Calculated properties

Q: What does r2SCAN+rVV10 shifted to the HSE06 gap give for Ag2CuPdBr6 in P1?
A: The n∞ is 2.57, the optical dielectric constant is 6.60, the refractive index at a wavelength of 589 nm is 2.84, the long-wavelength birefringence is 0.473, the optical birefringence at 589 nm is 1.676 and the optical absorption edge at 1 μm⁻¹ (direct transitions only) is 1.44 eV.